Calculated properties

Formula, Space group, Method, Result
Ca3SnH2, No. 63, r2SCAN with independent particles and G0W0's gap, high-frequency dielectric constant ε∞ in the independent-particle approximation 10.25
BaAlF5, P212121, r2SCAN, clamped-ion dielectric permittivity ε(∞) 2.21; min. optical phonon freq. (Γ point) 42 cm⁻¹; maximum phonon frequency ω_max at Γ (with NAC) 734 cm⁻¹
Ra2PdZrO6, R-3m, r2SCAN, mass density 8.12 g/cm³; formation energy ΔEcp relative to the most competing phases 65 meV per atom; cohesive energy of the solid 5.47 eV per atom
BaIrSn3, No. 107, "phonons alone in r2SCAN, at 300 K", "electron λ_mfp (300 K, r2SCAN) 10.6 nm"
FeSi-type ZrSb, -, r2SCAN, lowest principal value of ρe-ph at 300 K from the r2SCAN functional 23.37 μΩ·cm
Rb2AuSb, Cmcm, "r2SCAN+rVV10, averaged at 300 K", average effective mass of holes 2.16 m_0
BaPdSb, No. 62, r2SCAN, cell volume per atom 27.1 Å³/atom
Na3SbS4, No. 217, "a calculation of effective masses (r2SCAN on HSE06's structure, without spin-orbit coupling)", average effective mass of holes 1.61 m_0; DOS effective mass of electrons mde 1.029 m_0; smallest principal value of the conduction-band effective mass tensor 0.941 m_0; maximum directional electron effective mass 0.941 m_0; energy separation to the next conduction band at the CBM 1.94 eV; density of states effective mass of holes mdh 3.097 m_0